DFT results

formula, space group, method, energy of formation [eV per atom]
Li2ZnGa, F-43m, r²SCAN+rVV10, -0.3